Calculated properties

According to MACE-MPA-0 (machine-learned potential), strontium lanthanum gallate [I4mm, no. 107] has a lowest zone-centre optic mode frequency (negative when imaginary) of 73.82 cm⁻¹. According to rVV10, Mo₃TiSe₈ [P6̄m2, no. 187] has a lowest zone-centre optic mode frequency (negative when imaginary) of 15.24 cm⁻¹. At the PBE+D3(BJ) level, calcium sulfate [F4̄3m, no. 216] (+1% strain applied along the [001] axis) (remark: doubtful: differences from other cells or methods may come from unequal k-meshes, smearings or other settings) shows a lowest zone-centre optic mode frequency (negative when imaginary) of -48.41 cm⁻¹. According to PET-OMat-S (machine-learned potential), AuLiCl₂ [P4/mmm, no. 123] has a lowest zone-centre optic mode frequency (negative when imaginary) of -131.5 cm⁻¹.